InCrGaF6 (C2, no. 5)
functional: PBEsol
enthalpy of formation: -2.2 eV/atom

Pt2Ag (I4/mmm, no. 139)
functional: PET-OMat-S (machine-learned potential)
enthalpy of formation: 0.0 eV/atom

Zn2SO4 (P2/c, no. 13)
functional: rev-vdW-DF2
enthalpy of formation: -1.3 eV/atom

Y2CoAuO6 (R-3, no. 148)
functional: RPA@r2SCAN
enthalpy of formation: -2.1 eV/atom

Ca6NAsBi2 (Fm-3m, no. 225)
functional: r²SCAN
enthalpy of formation: -1.2 eV/atom

VNi2Ge (I4/mmm, no. 139)
functional: r²SCAN
remark: doubtful: it includes the strain energy of another functional's geometry
enthalpy of formation: -0.2 eV/atom

Cu2ZnZrS4 (Pmn2_1, no. 31)
functional: PBEsol
enthalpy of formation: -0.8 eV/atom

V3Se4Te2 (P-6m2)
functional: r2SCAN+D3(BJ)
enthalpy of formation: -0.7 eV/atom